| crystal | symmetry | system | functional | remark | result |
|---|---|---|---|---|---|
| CoFe7Rh6 | P4/mmm | - | r2SCAN+DMFT at 600 K with a fixed double counting | - | magnetic ions' share of the states at the poorer edge of the gap by DMFT, taken as 0 if there is no gap or a wide band sets it 0.00 %; mean lasting moment of the Fe atoms by DMFT 2.72 μB |
| Ag2GeHgTe4 | I-4 | (123) slab | r2SCAN+rVV10 | may be polar | surface energy 0.4 J/m2 |